RPA@r2SCAN predicts that TiIr2 (space group Fd-3m) has a formation energy of -0.35 eV per atom. BLYP predicts that TaFeNi2 (space group P4/mmm) has a formation energy of -0.22 eV per atom. SCAN+rVV10 predicts that RbMnS2 (space group I-4m2) (remark: not the ground state) has a formation energy of -1.08 eV per atom. MACE-MPA-0 (machine-learned potential) predicts that TiCrMo2C2N2 (space group P-3m1) has a formation energy of -0.37 eV per atom. SevenNet-l3i5 (machine-learned potential) gives YCuS2 (space group Pnma) a formation energy of -1.38 eV per atom. DFT (r2SCAN) gives Ru2NiAl2 (space group I4mm) a formation energy of -0.46 eV per atom. DFT (r2SCAN) gives Co3AgNi4 (space group P4/mmm) a formation energy of 0.10 eV per atom. DFT (r2SCAN) predicts that Sn2Pb3Si3 (space group Amm2) has a formation energy of 0.30 eV per atom. r2SCAN+rVV10 predicts that IrCo3Al4 (space group P4/mmm) has a formation energy of -0.68 eV per atom. DFT-LDA gives ZrCu4Cd (space group F-43m) a formation energy of -0.20 eV per atom. PET-OMat-S (machine-learned potential) gives Ni2CuSb (space group P4/mmm) a formation energy of -0.05 eV per atom. MS-B86bl predicts that L12 Ni3Ge (space group Pm-3m) has a formation energy of -0.33 eV per atom. In the lab, Ni3Ge (Pm-3m) shows a formation enthalpy of -117 kJ/mol. rVV10 predicts that BiCrBr6 (space group C2) has a formation energy of -1.03 eV per atom. DFT (r2SCAN) gives Cs4Au2SbP (space group Amm2) a formation energy of -0.61 eV per atom. LAK gives La2AlTe (space group R-3m) (remark: doubtful: it includes the strain energy of another functional's geometry) a formation energy of -0.96 eV per atom. hybrid DFT (HSE06) gives Ge2PbCl7F (space group Cm) (remark: doubtful: it includes the strain energy of another functional's geometry) a formation energy of -1.10 eV per atom.